Simulation summary

PET-OMAD-S (machine-learned potential) run on ordered Sn0.25Si0.25Ge0.5 in P3m1, under biaxial strain of +1% in the (0001) plane finished: elastic strain energy = 1.982 meV atom⁻¹, mean in-plane stress σ∥ (positive = tensile) = 1.257 GPa
GGA-PBEsol run on PtNi3Ge4 (platinum nickel germanide) in Pm, under biaxial strain of +2.25% in the (100) plane finished: electronic density of states near the Fermi level (within about 0.2 eV) = 0.376 states/eV per atom, mean in-plane stress σ∥ (positive = tensile) = 3.805 GPa
PBE0 run on Pb2HfTiO6 (lead hafnium titanium oxide) in P4/mmm finished: calculated lowest direct bandgap = 3.559 eV
GGA-PBEsol run on MnSnNP in P3m1, under uniaxial strain of -0.5% in the [1-100] direction finished: calculated electronic band gap = 0.0 eV
rev-vdW-DF2 run on CsCl-type lead monoselenide finished: E_f = -0.4 eV/atom [expt.: PbSe (Fm-3m): formation enthalpy = -102.9 kJ/mol (298 K)]
r²SCAN run on ZrMoN2 (zirconium molybdenum nitride) in P3m1, +2.25% [0001]/[1-100] shear strain finished: mean NN distance = 2.212 angstrom, shortest Mo–neighbor distance in the first coordination shell = 2.185 angstrom, longest Mo bond length in the first coordination shell = 2.230 angstrom
PET-OMAD-S (machine-learned potential) run on ordered Hf0.5Zr0.5N in C2/m finished: frequency of the lowest Γ-point optical mode (negative values denote imaginary frequencies) = 94.51 cm⁻¹
WC run on FeNiGeSi in P21 (remark: doubtful: it includes the strain energy of another functional's geometry) finished: E_f = -0.4 eV/atom
GGA-PBEsol run on tetragonal zirconium(IV) oxide, 3 GPa finished: frequency of the lowest Γ-point optical mode (negative values denote imaginary frequencies) = 138.3 cm⁻¹, orientationally averaged electronic relative permittivity εr,∞ = 5.613, polarization-averaged long-wavelength refractive index = 2.369, optical anisotropy Δn (ne − no) = -0.114 [expt.: ZrO2 (phase not stated) at ambient pressure: size of the birefringence = 0.07; ZrO2 (tetragonal, P42/nmc): refractive index = 2.05 (film, visible region, approximate); ZrO2 (tetragonal, P42/nmc) at ambient pressure: electronic permittivity = 4.9 (orientation average)]
r²SCAN run on AgZnCoF6 in P-31c finished: maximum atom-resolved spin moment = 2.980 μB
GGA-PBEsol run on ScNbGa2Sb2 (scandium niobium gallium antimonide) in Amm2 finished: electronic density of states near the Fermi level (within about 0.2 eV) = 0.356 states/eV per atom
PET-OMat-S (machine-learned potential) run on Cd2AlO4 in Fd-3m finished: V/N = 13 A^3/atom
GGA-PBEsol run on Nb-Co-Ru compound NbCo2Ru in P4/mmm finished: bulk modulus K = 273 GPa
GGA-PBEsol run on HfTa2C3 in I4/mmm, +1.6% uniaxial strain along [100], other dimensions held finished: electronic density of states near the Fermi level (within about 0.2 eV) = 0.290 states/eV per atom, elastic strain energy = 5.016 meV atom⁻¹, σ (uniaxial, tension positive) = 8.714 GPa
r²SCAN run on ordered Si0.5Sn0.5 in Pmma finished: V/N = 27 A^3/atom
r2SCAN+rVV10 run on W2Ti2S3Se5 in P3m1 (remark: doubtful: it includes the strain energy of another functional's geometry) finished: E_f = -1.0 eV/atom